First-principles data

YCuTeSe (P21/c), (100) surface by r²SCAN+rVV10 → surface energy γ 0.72 J/m^2
Nb2Ni5Te6 (P-1), (010) surface, no spin by r²SCAN+rVV10 → surface energy γ 0.23 J/m^2
RuScGe(10-11) surface (#189) by r²SCAN+rVV10 → surface energy γ 2.26 J/m^2
Zr5BSb3(10-10) surface (#193) by r2SCAN meta-GGA → surface energy γ 1.19 J/m^2
In2S3 (R-3c), (0001) surface by r²SCAN+rVV10 → surface energy γ 0.38 J/m^2
ordered ZnGe0.5Si0.5As2(102) surface (#82) by r²SCAN+rVV10 → surface energy γ 0.92 J/m^2
Al6Ca4O13(211) surface (#217) by r2SCAN meta-GGA (remark: may be polar) → surface energy γ 1.79 J/m^2
VMnCuO4(010) surface (#63) by r²SCAN+U+rVV10 (remark: may be polar) → surface energy γ 1.71 J/m^2
In2HgGeN4(114) surface (#121) by r2SCAN meta-GGA → surface energy γ 1.68 J/m^2
Bi8NiIn3Nb4O28 (P1), (011) surface by r2SCAN meta-GGA → surface energy γ 0.64 J/m^2
InTiHfN(10-13) surface (#164) by r2SCAN meta-GGA → surface energy γ 1.66 J/m^2
SnZnCu2SeS3(10-1) surface (#1) by r2SCAN meta-GGA → surface energy γ 0.48 J/m^2
Na2KSb(111) surface (#225) by r²SCAN+rVV10 (remark: may be polar) → surface energy γ 0.55 J/m^2
Li8Pb3 (R-3m), (01-12) surface by r2SCAN meta-GGA → surface energy γ 0.57 J/m^2
In2Sc2N(10-14) surface (#166) by r²SCAN+rVV10 → surface energy γ 1.10 J/m^2
Sn3Pd5Sr(010) surface (#63) by RPBE → surface energy γ 0.65 J/m^2